Crystal & Space group & Method & E$_f$ [eV/atom] & observed \\
\hline
NbC & P-6m2 & PET-OMAD-S (machine-learned potential) & -0.26 & NbC (Fm-3m): formation enthalpy -138.9 kJ/mol, or -0.7198 eV/atom (298 K) \\
CaTi2S4 & C2/m & PET-OMat-S (machine-learned potential) & -1.58 & - \\